First-principles data

Calculations on ZrRhSn (P-62m) with r2SCAN yield a unit-cell parameter a of 7.336 Å and a c-axis length of 3.674 Å. In experiments on it, a = 7.338, c = 3.61 Å (Fe2P type).